First-principles data

Experiment gives TlCo2Se2 (I4/mmm) an ordered moment of 0.46 μB (for Co, incommensurate helical structure, moments in ab-plane, neutron diffraction). When ThCr2Si2-type TlCo2Se2 [I4/mmm, tetragonal] is calculated with DFT-r2SCAN, the largest sphere-integrated spin magnetisation is 2.01 μ_B.

When orthorhombic SrMn2CrF8 [Cmmm, orthorhombic] is calculated with r2SCAN+U, the largest sphere-integrated spin magnetisation is 4.26 μ_B.

When monoclinic Cs2Bi2NpS6 [C2/m, monoclinic] is calculated with r2SCAN+rVV10, the largest sphere-integrated spin magnetisation is 2.94 μ_B.

We ran DFT-r2SCAN on tetragonal HfCu [P4mm, tetragonal] and found that its largest sphere-integrated spin magnetisation is 0.16 μ_B.

When monoclinic TlAc2PuO8 [P2/m, monoclinic] is calculated with DFT-r2SCAN, the largest sphere-integrated spin magnetisation is 1.16 μ_B.

When tetragonal Mo2Pd9Zn [P4/mmm, tetragonal] is calculated with DFT-r2SCAN, the largest sphere-integrated spin magnetisation is 1.06 μ_B.

We ran DFT-r2SCAN on hexagonal TaCoIr [P6_3/mmc, hexagonal] and found that its largest sphere-integrated spin magnetisation is 0.98 μ_B.

We ran r2SCAN+rVV10 on monoclinic KTl2UBr8 [P2/m, monoclinic] and found that its largest sphere-integrated spin magnetisation is 1.22 μ_B.

When tetragonal Zr3Co2Zn [P4/mmm, tetragonal] is calculated with DFT-r2SCAN, the largest sphere-integrated spin magnetisation is 1.56 μ_B.

When trigonal TiTa2Te4Se2 [P3m1, trigonal] is calculated with r2SCAN+rVV10, the largest sphere-integrated spin magnetisation is 0.44 μ_B.

We ran DFT-r2SCAN on hexagonal ordered MnTe0.75Se0.25 [P-6m2, hexagonal] and found that its largest sphere-integrated spin magnetisation is 4.36 μ_B, its avg. spin splitting (VBM − 1 eV to VBM) is 0.093 eV, its average spin splitting in the lowest 1 eV of unoccupied states is 0.021 eV and its stabilization energy of the best altermagnetic state over the best competing magnetic state is 26 meV per magnetic atom.

We ran r2SCAN+U on orthorhombic BaLaMnO4 [Pnma, orthorhombic] and found that its largest sphere-integrated spin magnetisation is 3.15 μ_B and its stabilization energy of the best altermagnetic state over the best competing magnetic state is -6.4 meV per magnetic atom.